Calculated properties

When a neutral Si atom on Ge's site in H-passivated Ge(001)-(2×1) (cell cross-section 1.28 nm² parallel to the surface) is calculated with rev-vdW-DF2//r2SCAN+rVV10 (remark: r2SCAN+rVV10 missed its lab check), the segregation energy to the first (top) atomic layer from the 9th (negative = energetically favored) is -0.13 eV, the E_seg, 9th → 2nd layer (negative if favorable) is 0.00 eV, the E_seg(9→3), inter-row site, negative = favourable is 0.04 eV, the segregation energy from the ninth to the third atomic layer (under a dimer row), negative if favourable is -0.03 eV, the segregation energy to the 4th atomic layer from the 9th, between the dimer rows (negative = energetically favored) is 0.04 eV and the segregation energy from layer 9 to layer 4 (beneath a dimer row), negative if favorable is -0.05 eV.
We ran RPBE//r2SCAN+rVV10 on a neutral P atom on Si's site in H-covered Si(001)-2×1, strained by +1.5% in its plane (2.44 nm² cell) (remark: r2SCAN+rVV10 missed its lab check) and found that its segregation energy to the first (top) atomic layer from the 9th (negative = energetically favored) is 0.00 eV, its E_seg, 9th → 2nd layer (negative if favorable) is -0.12 eV, its E_seg(9→3), inter-row site, negative = favourable is 0.19 eV, its segregation energy from the ninth to the third atomic layer (under a dimer row), negative if favourable is -0.25 eV, its segregation energy to the 4th atomic layer from the 9th, between the dimer rows (negative = energetically favored) is 0.14 eV and its segregation energy from layer 9 to layer 4 (beneath a dimer row), negative if favorable is -0.15 eV.